DFT results

We ran BEEF-vdW on a thin film exposing the (110) face of Pd2AgGa (with a thickness of about 8 Å) and found that its average DOS within approximately ±0.2 eV of the Fermi level is 0.308 states/eV per atom.
When Ti4CrAlC2 (P-6m2, no. 187) is calculated with HISS, the average DOS within approximately ±0.2 eV of the Fermi level is 0.352 states/eV per atom, the spin polarisation of the electronic states near the Fermi level is 30.09 % and the maximum spin magnetic moment on a single atom is 3.526 Bohr magnetons.
When the (110) facet of Co2Pd3Ni4 (C2/m, no. 12) (t_film = 10.2 Å) is calculated with PBEsol, the average DOS within approximately ±0.2 eV of the Fermi level is 1.288 states/eV per atom, the spin polarisation of the electronic states near the Fermi level is -77.09 % and the maximum spin magnetic moment on a single atom is 2.041 Bohr magnetons.
We ran AM05 on Zr2Ni2Sb (P4/mbm, no. 127) and found that its average DOS within approximately ±0.2 eV of the Fermi level is 0.502 states/eV per atom.
When the (110) facet of Sc3Ru2Al (P4/mmm, no. 123) (t_film = 9.1 Å) is calculated with HSE06 (remark: doubtful), the average DOS within approximately ±0.2 eV of the Fermi level is 0.464 states/eV per atom.
When SrFe2P2 (I4/mmm, no. 139) is calculated with PBEsol, the average DOS within approximately ±0.2 eV of the Fermi level is 0.467 states/eV per atom.
When the (110) facet of Heusler TiCo2Sn (t_film = 6.4 Å) is calculated with PBEsol, the average DOS within approximately ±0.2 eV of the Fermi level is 0.660 states/eV per atom and the maximum spin magnetic moment on a single atom is 0.319 Bohr magnetons.
When the (100) facet of Ta5W (Cmmm, no. 65) (t_film = 13.8 Å) is calculated with r2SCAN+SOC, the average DOS within approximately ±0.2 eV of the Fermi level is 1.212 states/eV per atom.
When the (001) surface of PtSTe (P21/m) (13.4 Å film) is calculated with PBEsol, the average DOS within approximately ±0.2 eV of the Fermi level is 0.300 states/eV per atom.
When the (100) facet of ThCr2Si2-type NpFe2Ge2 (t_film = 4.0 Å) is calculated with r2SCAN+SOC (remark: doubtful), the average DOS within approximately ±0.2 eV of the Fermi level is 0.667 states/eV per atom, the maximum spin magnetic moment on a single atom is 2.480 Bohr magnetons and the largest absolute orbital contribution to an atom's magnetic moment is 0.423 Bohr magnetons.
We ran r2SCAN+rVV10 on the (110) facet of VW3Cr4 (P4/mmm, no. 123) (t_film = 8.4 Å) and found that its average DOS within approximately ±0.2 eV of the Fermi level is 0.840 states/eV per atom.
When the (11-20) facet of ZrNb3CN3 (P3m1, no. 156) (t_film = 7.6 Å) is calculated with HSE06, the average DOS within approximately ±0.2 eV of the Fermi level is 0.354 states/eV per atom.
When the (100) facet of La3AuAg3 (Imm2, no. 44) (t_film = 9.3 Å) is calculated with optPBE-vdW, the average DOS within approximately ±0.2 eV of the Fermi level is 0.916 states/eV per atom.
We ran LDA on the (001) facet of NbW (P4/nmm, no. 129) (t_film = 19.4 Å) and found that its average DOS within approximately ±0.2 eV of the Fermi level is 0.998 states/eV per atom.
When the (100) facet of Ir2Zn2B (P4/mbm, no. 127) (t_film = 5.7 Å) is calculated with LDA, the average DOS within approximately ±0.2 eV of the Fermi level is 0.504 states/eV per atom.
When Ti2CoCu (Fm-3m, no. 225) is calculated with HSE06, the average DOS within approximately ±0.2 eV of the Fermi level is 0.600 states/eV per atom and the avg. Fermi velocity v_F is 2.831 10⁵ m/s.
We ran r2SCAN+SOC on the (001) facet of Mo3Pd2N (P4_132, no. 213) (t_film = 5.1 Å) and found that its average DOS within approximately ±0.2 eV of the Fermi level is 0.972 states/eV per atom.
We ran vdW-DF-cx on the (110) facet of Ta2WMn (P4/mmm, no. 123) (t_film = 11.0 Å) and found that its average DOS within approximately ±0.2 eV of the Fermi level is 0.870 states/eV per atom.
When the (110) facet of Ta2Ni3 (P4/nmm, no. 129) (t_film = 8.9 Å) is calculated with r²SCAN, the average DOS within approximately ±0.2 eV of the Fermi level is 0.578 states/eV per atom.
When the (001) facet of Au3Ag4 (C2/m, no. 12) (t_film = 12.5 Å) is calculated with HSE06 (remark: doubtful), the average DOS within approximately ±0.2 eV of the Fermi level is 0.230 states/eV per atom.
We ran HISS on Y4AgIn (P4/mmm, no. 123) and found that its average DOS within approximately ±0.2 eV of the Fermi level is 1.058 states/eV per atom.
When a thin film exposing the (10-10) face of Sc2InN (thickness t ≈ 14 Å (ordered-cell indices), Al substitution at the outermost In sites) is calculated with HSE06, the average DOS within approximately ±0.2 eV of the Fermi level is 0.480 states/eV per atom.
We ran optB86b-vdW on VPdTe4 (Cm, no. 8) and found that its average DOS within approximately ±0.2 eV of the Fermi level is 0.660 states/eV per atom, its spin polarisation of the electronic states near the Fermi level is 34.11 % and its maximum spin magnetic moment on a single atom is 1.089 Bohr magnetons.
We ran r2SCAN+SOC on Hf4AuGaN2 (P-6m2) and found that its average DOS within approximately ±0.2 eV of the Fermi level is 0.317 states/eV per atom.
We ran PBEsol+SOC on the (100) surface of FePd2Cu (I4/mmm) (5.8 Å film) and found that its average DOS within approximately ±0.2 eV of the Fermi level is 1.000 states/eV per atom, its maximum spin magnetic moment on a single atom is 3.252 Bohr magnetons and its largest absolute orbital contribution to an atom's magnetic moment is 0.116 Bohr magnetons.
We ran HSE06 on a thin film exposing the (10-10) face of Sr2LaAg6 (thickness ≈ 14 Å, indexed as {11-20} in the underlying hexagonal cell) and found that its average DOS within approximately ±0.2 eV of the Fermi level is 0.440 states/eV per atom.
When Hf5MoRu4 (P4/mmm, no. 123) is calculated with PBEsol, the average DOS within approximately ±0.2 eV of the Fermi level is 0.461 states/eV per atom.
When the (010) facet of WSi2C3 (Imm2, no. 44) (t_film = 19.1 Å) is calculated with vdW-DF-cx, the average DOS within approximately ±0.2 eV of the Fermi level is 0.328 states/eV per atom.
We ran r2SCAN+rVV10 on the (010) surface of V4Cr3 (Cm) (5.8 Å film) and found that its average DOS within approximately ±0.2 eV of the Fermi level is 1.344 states/eV per atom.
We ran vdW-DF-cx on the (11-20) facet of Ta2NbWC3 (R3m, no. 160) (t_film = 7.7 Å) and found that its average DOS within approximately ±0.2 eV of the Fermi level is 0.668 states/eV per atom.
When titanium(IV) sulfide (P6_3mc, no. 186) is calculated with LDA, the average DOS within approximately ±0.2 eV of the Fermi level is 0.206 states/eV per atom.
We ran PBEsol on the (0001) facet of Pt2AuAg3 (P-3m1, no. 164) (t_film = 7.1 Å) and found that its average DOS within approximately ±0.2 eV of the Fermi level is 0.404 states/eV per atom.